Within PBEsol + Kubo-Greenwood, aluminum atoms randomly occupying titanium lattice sites in titanium [No. 194] (defect-to-lattice-site ratio 6.2:100, frozen ions, orientationally averaged) (remark: not checked against measurements) is found to have a ρ_res of 91.4 μΩ-cm and a residual electrical resistivity normalized by defect concentration of 15 μΩ cm per % of sites.

A random distribution of aluminum vacancies in titanium aluminide [No. 123] (concentration 6% on the aluminum sublattice, 2.9 per 100 sites overall, frozen ions, orientationally averaged) was studied in r²SCAN + Kubo-Greenwood on PBEsol geometries (remark: not checked against measurements; the extrapolation to zero broadening is over 20% unsure), where its ρ_res equals 26.1 μΩ-cm and its residual electrical resistivity normalized by defect concentration equals 8.9 μΩ cm per % of sites.

structurally amorphous Al2Sc (generated by the melt-quench method, ionic motion neglected) was studied in r²SCAN + Kubo-Greenwood on PBEsol geometries (remark: this method missed its lab check on glasses; a learned potential made the glass), where its electrical resistivity in the T → 0 limit equals 134 μΩ-cm.

Niobium atoms randomly occupying silicon lattice sites in niobium disilicide [No. 180] (concentration 9% on the silicon sublattice, 5.8 per 100 sites overall, frozen ions, orientationally averaged) was studied in LDA + Kubo-Greenwood on PBEsol geometries (remark: not checked against measurements), where its ρ_res equals 181 μΩ-cm and its residual electrical resistivity normalized by defect concentration equals 31 μΩ cm per % of sites.